formula  system  method  remark  result
S-adsorbed NiAl(110) surface in the CsCl structure, 1 S atom per cell  93 Å² surface supercell  r2SCAN + Boltzmann transport  this method missed its lab check on pure metals  1 − p, with p the Fuchs specularity parameter (0 for specular reflection) 0.537; dρ/d(1/t) per surface in the thick-film limit, averaged over transport directions 7.43 μΩ cm nm; thickness-normalized surface resistivity contribution, Δρ·t per surface, thick film, [001] current direction 6.16 μΩ cm nm; thickness-normalized surface resistivity contribution, Δρ·t per surface, thick film, [1-10] current direction 8.69 μΩ cm nm; diffuse-scattering cross-section of a single defect 30.8 Å²; defect-induced increase in the resistivity-thickness product, scaled to a defect density of 1 nm⁻² 4.27 μΩ cm nm
C-adsorbed OsAl(110) surface in the CsCl structure, 1 C atom per cell  102 Å² surface supercell  LAK + Boltzmann transport  the same calculation in r2SCAN missed its lab check on pure metals; the bare face reconstructs in this cell  1 − p, with p the Fuchs specularity parameter (0 for specular reflection) 0.630; dρ/d(1/t) per surface in the thick-film limit, averaged over transport directions 6.97 μΩ cm nm; thickness-normalized surface resistivity contribution, Δρ·t per surface, thick film, [001] current direction 3.58 μΩ cm nm; thickness-normalized surface resistivity contribution, Δρ·t per surface, thick film, [1-10] current direction 10.37 μΩ cm nm; diffuse-scattering cross-section of a single defect 7.5 Å²; defect-induced increase in the resistivity-thickness product, scaled to a defect density of 1 nm⁻² 0.83 μΩ cm nm
bcc W(110) under a thin melt-quenched Ta layer  28 atoms/nm² layer, averaged over 2 samples, 114 Å² surface cell  PBEsol + spin-orbit coupling + Boltzmann transport  the same calculation in r2SCAN missed its lab check; a learned potential made the layer; so thin a layer can crystallize, which makes the result depend on the cell; the samples are probably one ordered structure  1 − p, with p the Fuchs specularity parameter (0 for specular reflection) 0.036; dρ/d(1/t) per surface in the thick-film limit, averaged over transport directions 0.57 μΩ cm nm; thickness-normalized surface resistivity contribution, Δρ·t per surface, thick film, [001] current direction 0.22 μΩ cm nm; thickness-normalized surface resistivity contribution, Δρ·t per surface, thick film, [1-10] current direction 0.93 μΩ cm nm
bcc Mo(100) roughened by 0.5 monolayer of its own atoms on random lattice sites and then under a thin melt-quenched MoO3 layer  43 atoms/nm² layer, averaged over 2 samples, 159 Å² surface cell  LAK + Boltzmann transport  the same calculation in r2SCAN missed its lab check; a learned potential made the layer; the bare face reconstructs in this cell; a lower electronic state was found but not used  1 − p, with p the Fuchs specularity parameter (0 for specular reflection) 0.711; one surface's contribution to (ρ − ρ_0)d in a thick film 9.56 μΩ cm nm